crystal & space group & system & method & remark & result \\
\hline
TaW4Si10 & I4/mmm & Si-site Ge (site 5 of 5), with 5% germanium & DFT (r2SCAN) & - & a 3.226 Å; c-axis lattice parameter 39.48 Å; avg. dopant–NN distance (10 neighbors) 2.675 Å; relative variation of the volume per atom 0.586 % \\
Sc5As4Se & I4/m & - & hybrid DFT (HSE06) & - & calculated band gap 0.0 eV \\
Lu2Sn2O7 & Fd-3m & Lu-site Ca, substituted fraction x = 1/8 & hybrid DFT (HSE06) & doubtful: the moment doesn't fit the electron count, so bands are partly filled on this k-mesh & calculated maximum gap around the Fermi energy 4.281 eV; calculated HOMO-LUMO gap 0.000 eV; M_tot per cell 0.752 Bohr magnetons; maximum spin magnetic moment on a single atom 0.081 Bohr magnetons \\
LaCuIrGe2 & I-4m2 & Co substituting for Ir, 1 in 5 & AM05 & doubtful: it includes the strain energy of another functional's geometry & ΔE_sub 0.3 eV \\
Nb2MnPd & P4/mmm & - & BLYP & - & average DOS within approximately ±0.2 eV of the Fermi level 0.766 states/eV per atom; avg. Fermi velocity v_F 3.209 10⁵ m/s \\
TiCr3CuTe8 & R3m & - & DFT (r2SCAN) & - & magnetic moment 0.6 μB/atom \\
eta-Nb3Cr3C & - & - & BEEF-vdW & doubtful: it includes the strain energy of another functional's geometry & formation energy per atom -0.2 eV atom⁻¹ \\
Ag9Cu & Pmmm & neutral B at an interstitial site, 40-atom simulation cell, Cu-rich chemical potentials & MACE-MPA-0 (machine-learned potential) & - & formation energy E_f 1.6 eV \\
Ga2O3 & P63/mmc & Al substituting for Ga (6-fold site), 1 in 16 & DFT (r2SCAN) & - & a 3.148 Å; c-axis lattice parameter 11.88 Å; avg. dopant–NN distance (6 neighbors) 1.998 Å; relative variation of the volume per atom -0.617 % \\
CoNi2 & P-3m1 & (0001) surface, 6.0 Å film & r2SCAN-L & - & workfunction 4.7 eV \\
ordered WSSe0.5Te0.5 & P3m1 & Te-site I (site 2 of 2), substituted fraction x = 1/6 & hybrid DFT (HSE06) & - & calculated HOMO-LUMO gap 0.000 eV; maximum spin magnetic moment on a single atom 0.261 Bohr magnetons \\
Ca2Nb2O7 & C2/m & - & sX-LDA & - & calculated direct gap E_g,dir 5.714 eV \\
In2GaNSb2(11-20) surface & P3m1 & 8.2 Å slab & r2SCAN+D3(BJ)+SOC & - & calculated direct gap E_g,dir 0.323 eV \\
Ba4SbTe2Br & I4/mmm & neutral Sb antisite on the Te site, 40-atom supercell, referenced to the pure elements & DFT (r2SCAN) & - & formation energy E_f 2.4 eV \\
Ta2Co2AlSb & I-42d & - & DFT (r2SCAN) & doubtful & average electron effective mass 1.22 mₑ \\
Cs2AgCuO4 & Amm2 & neutral Cu vacancy, 32-atom cell, from the pure elements & DFT-PBEsol & doubtful & formation energy E_f 5.1 eV \\
TiMo8 & I4/mmm & neutral H at an interstitial site, 27-atom simulation cell, Ti-rich chemical potentials & GAM & doubtful: it includes the strain energy of another functional's geometry & formation energy E_f 0.4 eV \\
FeIr4 & C2/m & Fe-site Zn, substituted fraction x = 1/6 & DFT (LDA) & - & average DOS within approximately ±0.4 eV of the Fermi level 0.964 states/eV per atom; spin polarization near E_F 0.76 %; M_tot per cell 2.671 Bohr magnetons; maximum spin magnetic moment on a single atom 2.439 Bohr magnetons \\
HfSnPtS6 & - & Bi substituting for Pt in a sheet, 1 in 4 & hybrid DFT (HSE06) & - & ionization potential 6.8 eV \\
Ir2Pt(100) surface & I4/mmm & 8.2 Å slab & PET-MAD-S 1.6 (machine-learned potential) & - & surface energy per unit area 2.6 J m⁻² \\
GeO2(100) surface & Pnma & 4.8 Å slab & revTPSS & - & ionization potential 7.3 eV \\
rock-salt YbP & - & neutral Yb-site vacancy, simulation box of 32 atoms & hybrid DFT (HSE06) & - & average DOS within approximately ±0.4 eV of the Fermi level 1.002 states/eV per atom \\
TaVGe & Imma & - & DFT (r2SCAN) & - & average DOS within approximately ±0.4 eV of the Fermi level 0.667 states/eV per atom; Hill-averaged shear modulus G_H 96.13 GPa; Young's modulus (Voigt–Reuss–Hill average) 249.0 GPa; VRH Poisson's ratio 0.295; longitudinal wave velocity of the polycrystalline aggregate 5.424 km s⁻¹; polycrystalline shear wave velocity 2.924 km s⁻¹ \\
BaMg & - & (101) thin film, around 12 angstroms thick, outermost barium swapped out for lanthanum & DFT-PBEsol & - & workfunction 3.3 eV \\